Simulation summary

aqueous [Cu(NH3)(H2O)5]³⁺ ion, octahedrally coordinated, triplet spin state by ωB97M-V/SMD//B3LYP-D4 with no outer waters → Cu–NH3 Wiberg bond index 0.40, minimum copper–water Wiberg bond index 0.16, max. WBI(Cu–OH2) 0.24